Computed values

We ran HSE06 on Mo on In's site in bixbyite In2O3 [Ia-3] (charge +1, spin 1, on the In site with 6 O at a mean 2.19 Å, about C2 symmetry, nucleus: In with 6 O at 2.12 to 2.30 Å, 3.39 Å from the atom with the most spin, mean of 2 alike) (remark: the isotropic part lacks core polarization) and found that its ¹¹⁵In HFC tensor principal value closest to zero is 74.3 MHz, its A(¹¹⁵In) principal value (second largest in magnitude) is 74.4 MHz and its ¹¹⁵In HFC tensor principal value of greatest magnitude is 78.3 MHz.